Computed values

According to HSE06 hybrid DFT, trigonal platinum zinc germanide Pt₂ZnGe₂ (P3̄m1, #164) (at a pressure of 8 GPa) has an elastic constant C33 of 310.1 GPa, an elastic constant C44 of 47.30 GPa, a ν (Hill average) of 0.396, a longitudinal sound velocity v_l (polycrystalline) of 4.329 km/s, a speed of sound (shear waves, polycrystal) of 1.794 km/s and a Debye temperature from elastic constants of 240.0 K. At the r2SCAN meta-GGA level, tetragonal ordered InP₀.₂Sb₀.₈ (I4̄, #82) (at a pressure of 3 GPa) shows an elastic constant C33 of 83.01 GPa, an elastic constant C44 of 33.47 GPa, a ν (Hill average) of 0.321, a longitudinal sound velocity v_l (polycrystalline) of 4.039 km/s, a speed of sound (shear waves, polycrystal) of 2.075 km/s and a Debye temperature from elastic constants of 219.6 K. At the GGA-PBEsol level, rhombohedral ScRh₄Ga₃ intermetallic (R3̄m, #166) shows an elastic constant C33 of 336.3 GPa, an elastic constant C44 of 73.05 GPa, a ν (Hill average) of 0.322, a longitudinal sound velocity v_l (polycrystalline) of 5.549 km/s, a speed of sound (shear waves, polycrystal) of 2.843 km/s and a Debye temperature from elastic constants of 393.7 K. At the r2SCAN meta-GGA level, hexagonal Ta₄Nb₃ intermetallic (P6/mmm, #191) shows an elastic constant C33 of 311.6 GPa, an elastic constant C44 of 35.05 GPa, a ν (Hill average) of 0.378, a longitudinal sound velocity v_l (polycrystalline) of 4.463 km/s, a speed of sound (shear waves, polycrystal) of 1.974 km/s and a Debye temperature from elastic constants of 251.1 K. According to HSE06 hybrid DFT, rhombohedral Ca₂Pd₃Ga intermetallic (R3̄m, #166) has an elastic constant C33 of 170.2 GPa, an elastic constant C44 of 22.20 GPa, a ν (Hill average) of 0.322, a longitudinal sound velocity v_l (polycrystalline) of 4.438 km/s, a speed of sound (shear waves, polycrystal) of 2.276 km/s and a Debye temperature from elastic constants of 284.3 K. According to GGA-PBEsol, tetragonal Ir₈Ni intermetallic (I4/mmm, #139) has an elastic constant C33 of 594.7 GPa, an elastic constant C44 of 243.4 GPa, a ν (Hill average) of 0.260, a longitudinal sound velocity v_l (polycrystalline) of 5.487 km/s, a speed of sound (shear waves, polycrystal) of 3.127 km/s and a Debye temperature from elastic constants of 432.2 K. At the r2SCAN meta-GGA level, hexagonal Ti₂CSb (P6₃/mmc, #194) shows an elastic constant C33 of 243.3 GPa, an elastic constant C44 of 97.59 GPa, a ν (Hill average) of 0.324, a longitudinal sound velocity v_l (polycrystalline) of 5.895 km/s, a speed of sound (shear waves, polycrystal) of 3.009 km/s and a Debye temperature from elastic constants of 407.7 K. According to GGA-PBEsol, tetragonal BAl₄As₄Sb (I4̄m2, #119) has an elastic constant C33 of 125.1 GPa, an elastic constant C44 of 48.06 GPa, a ν (Hill average) of 0.271, an empirically estimated Vickers hardness of 6.074 GPa, a longitudinal sound velocity v_l (polycrystalline) of 5.614 km/s and a speed of sound (shear waves, polycrystal) of 3.148 km/s. At the r2SCAN meta-GGA level, CdPb4Se5 (I4/mmm) (on the lattice of CdSn4Se5) shows an elastic constant C33 of 154.8 GPa, an elastic constant C44 of 13.76 GPa, a ν (Hill average) of 0.306, a longitudinal sound velocity v_l (polycrystalline) of 3.553 km/s, a speed of sound (shear waves, polycrystal) of 1.877 km/s and a Debye temperature from elastic constants of 208.9 K. According to r2SCAN meta-GGA, CsPdO6Br (P312) (on the lattice of CsPdO6I) has an elastic constant C33 of 50.06 GPa, an elastic constant C44 of 11.96 GPa, a ν (Hill average) of 0.261, a longitudinal sound velocity v_l (polycrystalline) of 4.169 km/s, a speed of sound (shear waves, polycrystal) of 2.373 km/s and a Debye temperature from elastic constants of 302.1 K. At the HSE06 hybrid DFT level, ZrSi2 (P6222) shows an elastic constant C33 of 386.1 GPa, an elastic constant C44 of 89.73 GPa, a ν (Hill average) of 0.191, a longitudinal sound velocity v_l (polycrystalline) of 7.665 km/s, a speed of sound (shear waves, polycrystal) of 4.739 km/s and a Debye temperature from elastic constants of 611.8 K. Experimentally, ZrSi2 (Cmcm) has a Poisson's ratio of 0.22 and a Debye temperature of 678 K. According to HSE06 hybrid DFT, trigonal GaB₂NAs₂ (P3m1, #156) has an elastic constant C33 of 366.9 GPa, an elastic constant C44 of 97.87 GPa, a ν (Hill average) of 0.182, a longitudinal sound velocity v_l (polycrystalline) of 7.575 km/s, a speed of sound (shear waves, polycrystal) of 4.723 km/s and a Debye temperature from elastic constants of 658.5 K. At the HSE06 hybrid DFT level, CdAlPS (R3m) shows an elastic constant C33 of 148.1 GPa, an elastic constant C44 of 28.77 GPa, a ν (Hill average) of 0.303, a longitudinal sound velocity v_l (polycrystalline) of 5.655 km/s, a speed of sound (shear waves, polycrystal) of 3.004 km/s and a Debye temperature from elastic constants of 353.9 K. According to HSE06 hybrid DFT, tetragonal ordered Mg₀.₅Zn₁.₅LaAl₂ (P4̄m2, #115) has an elastic constant C33 of 107.6 GPa, an elastic constant C44 of 61.93 GPa, a ν (Hill average) of 0.212, a longitudinal sound velocity v_l (polycrystalline) of 5.254 km/s, a speed of sound (shear waves, polycrystal) of 3.176 km/s and a Debye temperature from elastic constants of 378.7 K. According to r2SCAN meta-GGA, BaYSe2H (P4/mmm) (on the lattice of BaYSe2F) has an elastic constant C33 of 82.58 GPa, an elastic constant C44 of 18.77 GPa, a ν (Hill average) of 0.240, a longitudinal sound velocity v_l (polycrystalline) of 4.273 km/s, a speed of sound (shear waves, polycrystal) of 2.501 km/s and a Debye temperature from elastic constants of 274.6 K. At the GGA-PBEsol level, trigonal ordered ScSb₀.₅As₀.₂₅P₀.₂₅ (P3̄m1, #164) shows an elastic constant C33 of 137.7 GPa, an elastic constant C44 of 74.13 GPa, a ν (Hill average) of 0.275, a longitudinal sound velocity v_l (polycrystalline) of 5.316 km/s, a speed of sound (shear waves, polycrystal) of 2.960 km/s and a Debye temperature from elastic constants of 352.1 K. According to r2SCAN meta-GGA, trigonal ordered Hf₁.₅Ti₀.₅BiAs (P3m1, #156) has an elastic constant C33 of 177.0 GPa, an elastic constant C44 of 98.37 GPa, a ν (Hill average) of 0.272, a longitudinal sound velocity v_l (polycrystalline) of 4.150 km/s, a speed of sound (shear waves, polycrystal) of 2.322 km/s and a Debye temperature from elastic constants of 275.5 K. At the GFN1-xTB (tight binding) level, trigonal niobium tungsten molybdenum sulfide NbWMoS₆ (P3m1, #156) (remark: doubtful: it relaxed to a cell whose proportions differ from the given one's by over 8%) shows an elastic constant C33 of 86.43 GPa, an elastic constant C44 of 8.92 GPa and a ν (Hill average) of 0.290. According to GGA-PBEsol, RbNiO6I (P312) (on the lattice of KNiO6I) has an elastic constant C33 of 80.09 GPa, an elastic constant C44 of 25.20 GPa, a ν (Hill average) of 0.300, a longitudinal sound velocity v_l (polycrystalline) of 5.140 km/s, a speed of sound (shear waves, polycrystal) of 2.745 km/s and a Debye temperature from elastic constants of 375.4 K. At the GGA-PBEsol level, tetragonal K₂NaSbO₄ (I4̄, #82) shows an elastic constant C33 of 25.18 GPa, an elastic constant C44 of 13.03 GPa, a ν (Hill average) of 0.375, a longitudinal sound velocity v_l (polycrystalline) of 3.521 km/s, a speed of sound (shear waves, polycrystal) of 1.573 km/s and a Debye temperature from elastic constants of 200.4 K. At the PBEsol0 level, rhombohedral sodium indium iodide NaIn₄I₅ (R3̄m, #166) shows an elastic constant C33 of 23.02 GPa, an elastic constant C44 of 13.37 GPa, a ν (Hill average) of 0.326, a longitudinal sound velocity v_l (polycrystalline) of 2.350 km/s, a speed of sound (shear waves, polycrystal) of 1.194 km/s and a Debye temperature from elastic constants of 117.5 K. At the r2SCAN meta-GGA level, Mn5Pt (P-62m) (on the lattice of Mn5Ni) shows an elastic constant C33 of 757.6 GPa, an elastic constant C44 of 190.2 GPa, a ν (Hill average) of 0.318, a longitudinal sound velocity v_l (polycrystalline) of 7.329 km/s, a speed of sound (shear waves, polycrystal) of 3.784 km/s and a Debye temperature from elastic constants of 578.8 K. According to HSE06 hybrid DFT, Sc4GaC2Bi (P-6m2) (on the lattice of Sc4GaC2Sb) has an elastic constant C33 of 213.0 GPa, an elastic constant C44 of 59.83 GPa, a ν (Hill average) of 0.233, a longitudinal sound velocity v_l (polycrystalline) of 5.955 km/s, a speed of sound (shear waves, polycrystal) of 3.512 km/s and a Debye temperature from elastic constants of 445.9 K. According to r2SCAN meta-GGA, trigonal Hg₃Zn₃Se₅Te (P3m1, #156) has an elastic constant C33 of 102.7 GPa, an elastic constant C44 of 15.36 GPa, a ν (Hill average) of 0.344, a longitudinal sound velocity v_l (polycrystalline) of 3.386 km/s, a speed of sound (shear waves, polycrystal) of 1.650 km/s and a Debye temperature from elastic constants of 183.8 K. At the GGA-PBEsol level, CrWPt6 (P-6m2) shows an elastic constant C33 of 426.6 GPa, an elastic constant C44 of 69.17 GPa, a largest local magnetic moment (spin contribution) of 2.811 μB, a ν (Hill average) of 0.346, a longitudinal sound velocity v_l (polycrystalline) of 4.570 km/s and a speed of sound (shear waves, polycrystal) of 2.216 km/s. According to GGA-PBEsol, trigonal thallium selenide Tl₂Se (P3̄m1, #164) has an elastic constant C33 of 21.35 GPa, an elastic constant C44 of 18.76 GPa, a ν (Hill average) of 0.299, a longitudinal sound velocity v_l (polycrystalline) of 2.006 km/s, a speed of sound (shear waves, polycrystal) of 1.074 km/s and a Debye temperature from elastic constants of 113.9 K. At the HSE06 hybrid DFT level, Zr6ZnBi2 (P-62m) shows an elastic constant C33 of 152.7 GPa, an elastic constant C44 of 73.85 GPa, a ν (Hill average) of 0.261, a longitudinal sound velocity v_l (polycrystalline) of 4.801 km/s, a speed of sound (shear waves, polycrystal) of 2.732 km/s and a Debye temperature from elastic constants of 320.1 K. At the GGA-PBEsol level, CaIr2Sn7 (I4/mmm) shows an elastic constant C33 of 109.8 GPa, an elastic constant C44 of 22.43 GPa, a ν (Hill average) of 0.353, a longitudinal sound velocity v_l (polycrystalline) of 3.619 km/s, a speed of sound (shear waves, polycrystal) of 1.726 km/s and a Debye temperature from elastic constants of 203.3 K. According to GGA-PBEsol, tetragonal PaAsTe (P4/nmm, #129) has an elastic constant C33 of 131.1 GPa, an elastic constant C44 of 45.47 GPa, a ν (Hill average) of 0.304, a longitudinal sound velocity v_l (polycrystalline) of 3.841 km/s, a speed of sound (shear waves, polycrystal) of 2.039 km/s and a Debye temperature from elastic constants of 234.1 K. At the GGA-PBEsol level, tetragonal Ti₂NbGa₂ intermetallic (P4/mbm, #127) shows an elastic constant C33 of 148.1 GPa, an elastic constant C44 of 100.7 GPa, a ν (Hill average) of 0.300, a longitudinal sound velocity v_l (polycrystalline) of 5.827 km/s, a speed of sound (shear waves, polycrystal) of 3.114 km/s and a Debye temperature from elastic constants of 411.0 K. According to HSE06 hybrid DFT, hexagonal hafnium zirconium selenide HfZr₅Se₆ (P6̄2m, #189) has an elastic constant C33 of 196.3 GPa, an elastic constant C44 of 68.90 GPa, a ν (Hill average) of 0.318, a longitudinal sound velocity v_l (polycrystalline) of 4.943 km/s, a speed of sound (shear waves, polycrystal) of 2.555 km/s and a Debye temperature from elastic constants of 302.8 K. At the GGA-PBEsol level, tetragonal barium gold zinc silicide BaAuZn₂Si (I4mm, #107) shows an elastic constant C33 of 105.7 GPa, an elastic constant C44 of 43.41 GPa, a ν (Hill average) of 0.298, a longitudinal sound velocity v_l (polycrystalline) of 3.877 km/s, a speed of sound (shear waves, polycrystal) of 2.081 km/s and a Debye temperature from elastic constants of 251.9 K.